C5H8ClN3 (space group #12) was studied in r2SCAN+rVV10, where its nearest-neighbour H–N distance equals 1.01 Å, its nearest-neighbour C–H distance equals 1.08 Å, its nearest-neighbour C–N distance equals 1.35 Å and its nearest-neighbour H–Cl distance equals 2.05 Å. Within r2SCAN, Sr2ZnIn2 (space group #38) is found to have a density of states at the Fermi level of 0.55 per eV per atom.